Calculated properties

MS0 predicts that a thin (110)-oriented layer of InZnPt (thickness of about 11 Å, with substitution of the outermost In by Ga) (remark: doubtful) has a density of states N(E) averaged over approximately EF ± 0.2 eV of 0.444 states/eV per atom.
r2SCAN+SOC gives a Cu4BaP2(10-11) slab (space group R-3m, no. 166) (film thickness 6.9 Å) (remark: doubtful: the cells may differ in a second way, such as a distortion that only some of them made, so their differences needn't come from the stated change) a density of states N(E) averaged over approximately EF ± 0.2 eV of 0.226 states/eV per atom.
HSEsol+SOC gives the (010) surface of VNiGe (space group P21/m) (10.1 Å film) a density of states N(E) averaged over approximately EF ± 0.2 eV of 0.499 states/eV per atom.
PBEsol gives a (100) film of CuFeSb (about 8 Å thick, with Ag for the outermost Cu) a density of states N(E) averaged over approximately EF ± 0.2 eV of 0.702 states/eV per atom, a degree of spin polarisation around EF of -25.28 % and a maximum local spin moment of 2.331 μB.
PBEsol gives the (110) surface of Zr4CoAg (space group P4/mmm) (9.0 Å film) a density of states N(E) averaged over approximately EF ± 0.2 eV of 1.083 states/eV per atom and a maximum local spin moment of 0.000 μB.
PBEsol predicts that the (101) surface of CoPt5 (space group P4/mmm) (10.6 Å film) has a density of states N(E) averaged over approximately EF ± 0.2 eV of 1.359 states/eV per atom, a degree of spin polarisation around EF of -11.25 % and a maximum local spin moment of 2.095 μB.
PBEsol predicts that HfNi2Cu (space group I4/mmm) has a density of states N(E) averaged over approximately EF ± 0.2 eV of 0.387 states/eV per atom, a Fermi velocity averaged over the Fermi surface of 4.721 10⁵ m/s, an isotropic shear modulus μ (Hill approximation) of 76.36 GPa, an aggregate Young's modulus Y (VRH) of 201.4 GPa, a stiffness matrix element C11 of 249.9 GPa and a stiffness matrix element C12 of 158.0 GPa.
PBEsol gives a (110) film of LaAlGe (about 8 Å thick, with Ga for the outermost Al) a density of states N(E) averaged over approximately EF ± 0.2 eV of 0.471 states/eV per atom.